Computed values

Zr<sub>2</sub>CaO<sub>5</sub> (C2/c, no. 15), non-spin-polarized by r²SCAN => density 4.83 g/cm³, cohesive energy 7.00 eV/atom
Ga<sub>2</sub>Mn<sub>5</sub>Si (I4/mmm, no. 139) by r²SCAN => density 7.15 g/cm³, energy above competing phases 47 meV/atom, cohesive energy 3.52 eV/atom, states at Fermi level 0.45 per eV per atom